DFT results

Compound  Case  Theory  Remark  IR intensity gain per cell, expressed as a single line of equal peak height [km/mol]
GaAs(110), with one OH on each top Ga and one H on each top As  gain peak (mostly the O-H stretch of OH bonded to Ga; the lower in wavenumber of 2 such) in the infrared difference spectrum (after less before, reacting groups only, field normal to the surface, 20 cm-1 line width) of the step O-H* + MoO2Cl2 → O-MoO2Cl* + HCl, 1.4 nm² cell  r²SCAN+rVV10  not checked against measurements; the product may have lower forms  8.4
α-cristobalite SiO2(101) surface with 4.9 single silanol groups per nm²  gain peak (mostly the O-H stretch of OH bonded to Si) in the infrared difference spectrum (after less before, reacting groups only, field normal to the surface, 20 cm-1 line width) of the step O-HfCl3* + H2O2 → O-HfCl2(OOH)* + HCl (earlier: HfCl4 binds at O-H and loses Cl as HCl), simulation cell of 1.6 nm²  r²SCAN+rVV10  not checked against measurements; the product may have lower forms  4.2
β-Si3N4(10-10) with 4.5 NH2 and 4.5 NH per nm²  gain peak (mostly the antisymmetric deformation of CH3 bonded to Si) in the infrared difference spectrum (after less before, reacting groups only, field normal to the surface, 20 cm-1 line width) of the step N-H* + SiMe3(NMe2) → N-SiMe3* + HNMe2, 1.3 nm² cell  r²SCAN+rVV10  not checked against measurements; the product may have lower forms  4.2
α-Al2O3(0001) surface without adsorbates  gain peak (mostly the antisymmetric deformation of CH3 bonded to Si; the 2nd highest in wavenumber of 3 such) in the infrared difference spectrum (after less before, reacting groups only, field normal to the surface, 20 cm-1 line width) of the step SiMe3Cl → SiMe3* + Cl*, simulation cell of 1.4 nm²  r²SCAN+rVV10  not checked against measurements; other bonds also changed, which the equation doesn't show; the product may have lower forms  4.9
otherwise H-terminated Si(110)  gain peak (mostly the Si-H stretch of SiH bonded to Ge and two Si) in the infrared difference spectrum (after less before, reacting groups only, field normal to the surface, 20 cm-1 line width) of the step SiH3CH3(g) → SiH2CH3* + H* (at two bonded surface atoms (bare Ge and bare Ge)), simulation cell of 1.3 nm²  r²SCAN+rVV10  not checked against measurements; the product may have lower forms  7.5
Ru(0001), with a quarter layer of O in hcp hollows (2×2)  gain peak (mostly the C-H stretch of CH3 bonded to N; the 2nd highest in wavenumber of 3 such) in the infrared difference spectrum (after less before, reacting groups only, field normal to the surface, 20 cm-1 line width) of the step Ti(NMe2)4 → Ti(NMe2)3* + NMe2*, 1.0 nm² cell  r²SCAN+rVV10  not checked against measurements; the product may have lower forms  2.2
adsorbate-free Al(111)  gain peak (mostly the antisymmetric C-H stretch of CH3 bonded to N; the 2nd highest in wavenumber of 5 such) in the infrared difference spectrum (after less before, reacting groups only, field normal to the surface, 20 cm-1 line width) of the step Hf(NMe2)4 → Hf(NMe2)3* + NMe2*, simulation cell of 1.1 nm²  r²SCAN+rVV10  not checked against measurements; the product may have lower forms  8.3
HfO2 (amorphous, surface OH: 6.7 nm⁻²)  gain peak (mostly the O-H stretch of hydrogen-bonded OH bonded to two Hf; the lower in wavenumber of 2 such) in the infrared difference spectrum (after less before, reacting groups only, field normal to the surface, 20 cm-1 line width) of the step O-HfCl3* + H2O → O-HfCl2(OH)* + HCl (earlier: HfCl4 binds at O-H and loses Cl as HCl), simulation cell of 1.2 nm²  r²SCAN+rVV10  not checked against measurements; one small patch, and a learned potential made the glass; the product may have lower forms  290
adsorbate-free Ir(111)  gain peak (mostly the symmetric C-H stretch of CH3 bonded to N) in the infrared difference spectrum (after less before, reacting groups only, field normal to the surface, 20 cm-1 line width) of the step Ti(NMe2)4 → Ti(NMe2)3* + NMe2*, simulation cell of 1.0 nm²  r²SCAN+rVV10  not checked against measurements; the product may have lower forms  86
adsorbate-free (-111) face of monoclinic-phase ZrO2  gain peak (mostly the rock of CH3 bonded to N; the 3rd highest in wavenumber of 3 such) in the infrared difference spectrum (after less before, reacting groups only, field normal to the surface, 20 cm-1 line width) of the step SiMe3(NMe2) → SiMe3* + NMe2*, simulation cell of 1.3 nm²  r²SCAN+rVV10  not checked against measurements; the product may have lower forms  1.3